Simulation summary

Calculations on a baddeleyite-type TiO₂(001) slab (7.4 Å thick film) with SevenNet-0 (machine-learned potential) (remark: doubtful: the cells may differ in a second way, such as a distortion that only some of them made, so their differences needn't come from the stated change) yield a surface energy of 0.55 J/m2. Experiment gives TiO2 (rutile, P42/mnm) a mean surface energy of 2.2 J/m² (calorimetry).
With PBE, we obtain for a B20 NiSi(001) slab (P2₁3) (9.0 Å thick film) a surface energy of 0.84 J/m2.
Calculations on a C49 ZrSi₂(001) slab (3.7 Å thick film) with r2SCAN (remark: doubtful: it includes the strain energy of another functional's geometry) yield a surface energy of 1.61 J/m2.
With PBEsol, we obtain for a delafossite PdCoO₂(112̄0) slab (4.3 Å thick film) (remark: doubtful: it includes the strain energy of another functional's geometry) a surface energy of 1.76 J/m2.
Calculations on an AlBN₂(010) slab (Pmc2₁) (5.0 Å thick film) with PBEsol (remark: doubtful: it includes the strain energy of another functional's geometry) yield a surface energy of 1.76 J/m2.
With PBEsol, we obtain for the (101̄0) surface of cesium zirconium bromide CsZrBr₃ (P6₃/mmc) (13.8 Å thick film) a surface energy of 0.10 J/m2.
With EAM (force field), we obtain for the (110) surface of WMo₆ intermetallic (C2/m) (12.9 Å thick film) a surface energy of 2.43 J/m2.
With PBE, we obtain for the (10-10) surface of wurtzite AlN (P63mc) (8.1 Å film) (remark: doubtful: it includes the strain energy of another functional's geometry) a surface energy of 2.17 J/m2.
Calculations on the (112̄0) surface of tungsten molybdenum nitride WMoN₂ (P3m1) (4.2 Å thick film) with SevenNet-l3i5 (machine-learned potential) yield a surface energy of 1.88 J/m2.
Calculations on the (11-20) surface of PtAuIn4 (R-3m) (4.6 Å film) with MACE-MPA-0 (machine-learned potential) yield a surface energy of 0.61 J/m2.
Calculations on a Heusler TiFe₂Sn(110) slab (Fm3̄m) (8.4 Å thick film) with LDA (remark: doubtful: it includes the strain energy of another functional's geometry) yield a surface energy of 2.43 J/m2.
With LDA, we obtain for the (110) surface of double perovskite Cs2AgInF6 (Fm-3m) (6.4 Å film) (remark: doubtful: it includes the strain energy of another functional's geometry) a surface energy of 0.43 J/m2.
With rSCAN, we obtain for a BaCdAsF(100) slab (P4/nmm) (6.6 Å thick film) (remark: doubtful: it includes the strain energy of another functional's geometry) a surface energy of 0.70 J/m2.
Calculations on the (110) surface of Ba3Sr (Fm-3m) (13.7 Å film) with PBE+D3(BJ) (remark: doubtful: it includes the strain energy of another functional's geometry) yield a surface energy of 0.42 J/m2.
With PW91, we obtain for the (101) surface of CuO (P42/mmc) (5.1 Å film) (remark: doubtful: it includes the strain energy of another functional's geometry) a surface energy of 0.71 J/m2.
Calculations on a Ga₅PAs₄(112̄0) slab (R3m) (4.0 Å thick film) with PBEsol yield a surface energy of 0.58 J/m2.